We ran evGW0 from r²SCAN on calcite-type ScBO₃ and found that its E_g^dir (evGW₀) is 8.18 eV.
When diamond cubic Si (Fd-3m) is calculated with GW (G0W0@r²SCAN), the computed electronic band gap is 1.3 eV. In the lab, Si (Fd-3m) shows a band gap of 1.12 eV (adamantine, 300 K).
When Cd₂OF₂ (#164) is calculated with a fit to the RPA's screening (on r²SCAN's bands), the range-separation parameter μ is 1.42 Å⁻¹.
When ⅔ F + ⅓ N on Ge(111) at +1% strain is calculated with LDA (remark: counted from the hydrogen-terminated face), the surface stress change is 2.86 N/m.
When C₁₁H₉O₁₀ (#146) is calculated with DFT-r2SCAN, the high-frequency dielectric constant ε_∞ (r2SCAN) is 2.04.
When NaPtAs (I41md) is calculated with DFT-r2SCAN, the volumetric mass density is 7.65 g/cm^3, the energy above the convex hull of competing phases is 86 meV per atom, the cohesive energy (E_coh) is 3.74 eV atom⁻¹ and the DOS at the Fermi level is 0.29 per eV per atom.
When the indium tin fluoride InSnF₃ (#2) is calculated with DFT-HSE06, the computed direct gap E_g^dir is 3.15 eV.
We ran DFT-PBE on ThZrCu4Sn2 (P-6m2) and found that its heat of formation is -0.3 eV atom⁻¹.